Q: What does DFT-r2SCAN give for $\mathrm{Mg_{Si}}$ in 3C-SiC [F$\bar{4}$3m, cubic] (1 of 27 replaced)?
A: The a is 4.375 Å, the average of the 4 shortest interatomic distances from the doping site is 2.098 Å and the relative change in volume per atom is 1.296 %.

Q: What does r2SCAN+D3(BJ) give for $\mathrm{Te_{S}}$ (site 2 of 2) in ZrSSe [Pmn2$_1$, orthorhombic] (25% Te substitution)?
A: The a is 3.772 Å, the lattice parameter b is 6.517 Å, the cell parameter along the c axis is 12.55 Å, the average of the 3 shortest interatomic distances from the doping site is 2.895 Å and the relative change in volume per atom is 4.648 %.

Q: What does DFT-r2SCAN give for $\mathrm{Pt_{Fe}}$ in Cr$_6$MnFe intermetallic [P4/mmm, tetragonal] (1 of 4 replaced) (remark: doubtful: the cells may be in different spin or electronic states, so their differences needn't come from the stated change)?
A: The a is 4.206 Å, the cell parameter along the c axis is 5.946 Å and the relative change in volume per atom is 2.601 %.

Q: What does DFT-HSE06 give for $\mathrm{Pd_{Ga}}$ (site 1 of 2) in CaGa$_4$O$_7$ (calcium gallium oxide) [C2/c, monoclinic] (6.25% Pd substitution)?
A: The a is 13.29 Å, the lattice parameter b is 9.169 Å, the cell parameter along the c axis is 5.587 Å, the average of the 4 shortest interatomic distances from the doping site is 2.018 Å and the relative change in volume per atom is -0.240 %.

Task: estimate the DFT-r2SCAN result for $\mathrm{F_{O}}$ (next to 3 Ca and 3 Cd) in Ca$_2$CdO$_3$ (calcium cadmium oxide) [P$\bar{3}$m1, trigonal] (1 of 12 replaced).
Answer: a 3.415 Å, cell parameter along the c axis 8.287 Å, average of the 6 shortest interatomic distances from the doping site 2.489 Å and relative change in volume per atom 2.531 %

Q: What does DFT-PBEsol give for MnFe$_4$PdNi$_4$ intermetallic [P4mm, tetragonal]?
A: The a is 2.543 Å and the cell parameter along the c axis is 17.65 Å.

Task: estimate the DFT-r2SCAN result for $\mathrm{Mg_{Ge}}$ in pyrite-type GeN$_2$ (12.5% Mg substitution).
Answer: a 4.717 Å, average of the 6 shortest interatomic distances from the doping site 2.106 Å and relative change in volume per atom 2.161 %

Q: What does DFT-r2SCAN give for ScZrP$_2$ (scandium zirconium phosphide) [R$\bar{3}$m, rhombohedral]?
A: The a is 3.740 Å, the cell parameter along the c axis is 18.41 Å, the D$_{calc}$ is 4.426 g/cm3, the average nearest-neighbor distance is 2.647 Å and the closest atom–atom distance is 2.645 Å.